First-principles data

## 2H-YCuO2 (P63/mmc), at 12 GPa
DFT-PBE results
remark: without LO-TO splitting
maximum zone-center phonon frequency (no LO-TO splitting): 775 cm-1

## NbSSe, nanosheet, +1.5% in-plane biaxial strain
DFT (LDA) results
remark: without LO-TO splitting
maximum zone-center phonon frequency (no LO-TO splitting): 362 cm-1